compound	symmetry	system	method	result
BaCu2Se2	I4/mmm	electrons	HSE06 + spin-orbit coupling	maximum S²σ/τ at 300 K 6.7 ×10¹⁰ W/(m K² s); maximum S²σ/τ at 600 K 15 ×10¹⁰ W/(m K² s); maximum S²σ/τ at 900 K 24 ×10¹⁰ W/(m K² s)
cubic La3In2Ga3O12	Ia-3d, no. 230	for T = 300 K	DFT-r2SCAN	third-order force as a percentage of the second-order force for classical thermal displacements 16; four-phonon share of heat-carrying phonon scattering in per cent 3; 100 × κC/(κP + κC) 14
monoclinic BiScO4	P2/c, no. 13	-	r2SCAN + spin-orbit coupling	equilibrium electron-hole pair density of the undoped crystal at 900 K 1.3e+16 cm^-3
orthorhombic dicalcium aluminate	Fmmm, no. 69	electron carriers	HSE06 + spin-orbit coupling	Seebeck coefficient α for a doping density of 1e+18/cm³ at 600 K -486 μV/K; Seebeck coefficient α for a doping density of 1e+19/cm³ at 600 K -290 μV/K; Seebeck coefficient α for a doping density of 1e+20/cm³ at 600 K -119 μV/K
AlB2-type holmium diboride	-	-	DFT-r2SCAN	superconducting critical temperature Tc at μ* = 0.10 without 4f magnetic moments 2.0 K; superconducting critical temperature Tc at μ* = 0.16 without 4f magnetic moments 0.35 K
BaPtSn3	I4mm	-	DFT-r2SCAN	electrical resistivity at 300 K 22.0 uOhm cm
rhombohedral Sc3IrO6	R-3, no. 148	for T = 600 K	DFT-r2SCAN	κ_lat (a axis) 5.7 W/m-K; lattice thermal conductivity along the b axis 5.7 W/m-K; lattice thermal conductivity along the c axis 5.4 W/m-K
orthorhombic BaRu2Ge2	Fddd, no. 70	-	DFT-r2SCAN	ħω_p 1.7 eV; Fermi-surface rms of the electron group velocity 0.26 ×10⁶ m/s; electronic density of states N(EF) for both spin directions 0.33 per eV per atom; electron-phonon coupling strength 0.20; λtr 0.20; phonon energy at 50% of the integrated transport EPC strength λtr 14 meV